DFT results

| crystal | case | method | remark | quadrupole coupling C_Q of ¹¹⁵In [MHz] | field-gradient asymmetry η |
|---|---|---|---|---|---|
| amorphous phase of In-Ga-Zn-O with 3:1:2 cation stoichiometry | In atom (bonded to 6 O; 3.28 Å from the defect) at an O vacancy with one H 2.3 Å away (charge -1; as H on metal; the missing O was bonded to 3 In and 1 Ga; the metals nearest to the vacant site are Ga at 1.8 Å, In at 2.1 Å, In at 2.3 Å, In at 2.7 Å and Zn at 3.0 Å) | r2SCAN meta-GGA | such values missed their lab check, which had only other elements; a learned potential made the glass; the structure isn't a minimum in HSE06; it may ionize in a larger cell; metals trap two of the electrons, and in HSE06 such forms are almost never as stable as charge +1 | -256 | 0.34 |
| amorphous InGaO_x (In/Ga = 2/1) | In atom (bonded to 5 O at 2.03 to 2.23 Å), defect-free quenched configuration #5 | r2SCAN meta-GGA | such values missed their lab check, which had only other elements; a learned potential made the glass; the sign means little, as η is near 1 | 52 | 0.99 |